DFT results

PtHfSi [F-43m, No. 216] was studied in GW (G0W0@PBE), where its calculated band gap equals 1.7 eV.